Calculated properties

Zr10Pb3Sn3 (P-62m) was studied in r²SCAN, where its elastic shear modulus equals 52.2 GPa and its Young's modulus equals 135 GPa.

Ti₃V₂Mn₃ (Immm) was studied in r²SCAN, where its elastic shear modulus equals 71 GPa and its Young's modulus equals 173 GPa.